Q: What does r2SCAN+rVV10 give for OsBr₂Cl₂ [Cmmm]?
A: The mean local plus induced spin moment per Os atom is 2 μ_B.

Q: What does r2SCAN+U give for NaUGeO5 [C2/c]?
A: The electron DOS mass mde is 7.9 m_0, the Nc at 300 K is 5.6e+20 cm^-3, the energy of the next same-spin conduction band above the lowest conduction band is 0.00 eV, the hole density-of-states effective mass is 44 m_0, the effective density of states at the valence band edge at 300 K is 7.3e+21 cm^-3 and the energy separation to the next valence band of the same spin is 1.14 eV.

Q: What does r²SCAN give for YBiO2Se [P21/m]?
A: The C44 is 52.8 GPa, the C55 is 42.5 GPa, the C66 is 15.1 GPa, the C15 is -7.5 GPa, the C25 is -8.6 GPa and the C35 is -10.4 GPa.

Task: estimate the r2SCAN+rVV10 result for Tl₂MnU₂Se₆ [C2/m].
Answer: total magnetic moment per atom 0.82 μB/atom